Computed values

Within rev-vdW-DF2, RhF6 on H-precovered Rh(111) (9.9 H/nm²) (1.01 nm² cell) is found to have a smallest bond length between F of the adsorbate and Rh of the surface of 2.08 Å and a maximum Rh–F bond distance in the adsorbate of 2.01 Å.